{"compound": "MgCdZn2O4", "space_group": "I-4", "system": "neutral missing magnesium atom, periodic cell with 32 atoms", "method": "PBEsol+SOC", "net spin magnetic moment per cell [μ_B]": 1.999, "highest spin moment of any atom [μ_B]": 0.358, "maximum absolute site-resolved orbital moment m_orb [μ_B]": 0.004}
{"compound": "SrSbO2Cl (010) surface", "space_group": "P2_1/m", "system": "6.2-Å-thick slab", "method": "SCAN+rVV10", "remark": "doubtful: it includes the strain energy of another functional's geometry", "surface energy σ [J/m2]": 0.58}
{"compound": "CsRbBr2F2", "space_group": "I4mm", "method": "DFT (PBEsol)", "calculated min. direct gap [eV]": 2.507}
{"compound": "TiCu6Al6", "space_group": "C2/m", "system": "neutral Ti-on-Cu antisite (site 2 of 2), 26-atom cell", "method": "DFT (PBEsol)", "N(E) within ~0.4 eV of EF [states/eV per atom]": 0.413}
{"compound": "GaAl4AsSb4", "space_group": "R3m", "system": "phosphorus-on-antimony substitution (site 3 of 4), 1 out of 28", "method": "r²SCAN+SOC", "remark": "doubtful: it includes the strain energy of another functional's geometry", "energy of substitution [eV]": -0.72}
{"compound": "Cs2ReFBr5 (100) surface", "space_group": "I4mm", "system": "14.9-Å-thick slab", "method": "hybrid DFT (HSE06)", "remark": "not the ground state", "average nearest-neighbor distance [Å]": 2.619, "film thickness measured between the outermost atomic centers [Å]": 14.71, "shortest interatomic contact [Å]": 1.938}
{"compound": "TiP2S6", "space_group": "R3", "system": "neutral interstitial lithium, periodic cell with 36 atoms", "method": "HLE17", "net spin magnetic moment per cell [μ_B]": 1, "highest spin moment of any atom [μ_B]": 0.411}
{"compound": "TiPdSi (110) surface", "space_group": "Pnma", "system": "4.8-Å-thick slab", "method": "DFT (r2SCAN)", "work function φ [eV]": 4.51}
{"compound": "FrAt", "space_group": "Pm-3m", "method": "DFT (PBEsol)", "mean high-frequency relative permittivity": 4.061, "long-wavelength refractive index n∞ averaged over polarisation directions": 2.015, "ne − no": 0.000}
{"compound": "In2AsSb (100) surface", "space_group": "P4/nmm", "system": "8.5-Å-thick slab", "method": "r²SCAN+D3(BJ)", "remark": "doubtful", "N(E) within ~0.2 eV of EF [states/eV per atom]": 0.342}
{"compound": "ScAlCl6", "space_group": "R3", "method": "DFT (LDA)", "hole effective mass (harmonic mean over directions) [m_0]": 1.914, "Voigt–Reuss–Hill shear modulus [GPa]": 13.30, "Hill-averaged Young's modulus [GPa]": 33.72, "maximum phonon frequency at Γ (simulation cell) [cm^-1]": 412.1, "Poisson's ratio (Voigt–Reuss–Hill average)": 0.268}
{"compound": "KB6", "space_group": "Pm-3m", "system": "chlorine-on-boron substitution, 1 out of 24", "method": "DFT (r2SCAN)", "N(E) within ~0.4 eV of EF [states/eV per atom]": 0.086}
{"compound": "SnSiGe2", "space_group": "Pmc2_1", "system": "aluminum-on-tin substitution (site 2 of 2), 1 out of 8", "method": "r²SCAN+rVV10", "remark": "doubtful", "energy of substitution [eV]": -0.15}
{"compound": "MgRh2Bi4 (10-11) surface", "space_group": "R-3m", "system": "7.7-Å-thick slab", "method": "HISS", "remark": "doubtful: it includes the strain energy of another functional's geometry", "surface energy σ [J/m2]": 0.72}
{"compound": "ZrTiNi4Te6", "space_group": "Pm", "method": "SevenNet-l3i5 (machine-learned potential)", "remark": "doubtful: it includes the strain energy of another functional's geometry", "enthalpy of formation [eV/atom]": -0.53}
{"compound": "TaMo2B2 (100) surface", "space_group": "P4/mbm", "system": "12.1-Å-thick slab", "method": "DFT (PBEsol)", "work function φ [eV]": 4.51}